GLLB-SC predicts that Rb₂MgGeTe₄ [No. 121] (-0.8% biaxial strain in the (100) plane) has a theoretical electronic band gap of 1.8 eV.